DFT (r2SCAN) run on Al9La3Rh2 in Immm, no. 71 finished: average interband contribution to Im(ε) in the 800–2500 nm range = 37
DFT (r2SCAN) run on AuBa4 in Pm-3m, no. 221 finished: average interband contribution to Im(ε) in the 800–2500 nm range = 26
DFT (r2SCAN) run on La3Zn4Si2 in C2/m finished: average interband contribution to Im(ε) in the 800–2500 nm range = 27
DFT (r2SCAN) run on NbRh4Ti5 in P4/mmm, no. 123 finished: average interband contribution to Im(ε) in the 800–2500 nm range = 45